When the reaction O-H* + Ru(EtCp)2 → O-Ru(EtCp)* + EtCpH (Ru(EtCp)2 = bis(ethylcyclopentadienyl)ruthenium) at a full inhibitor layer of (dimethylamino)trimethylsilane (bound by SiMe3(NMe2) + H* → SiC3H9* + C2H7N; 2.8 per nm²), less one molecule per cell, on amorphous SiO<sub>2</sub> with 4.1 OH/nm² (1.45 nm² periodic slab, gas held at 10 Pa) is calculated with transition-state theory on rev-vdW-DF2//r²SCAN+rVV10 (remark: not checked against measurements; one patch of a glass that a learned potential made; the slab has a lower form; with estimated vibrations), the log10 k in s⁻¹ for the product desorption step at 250 °C is 9.5.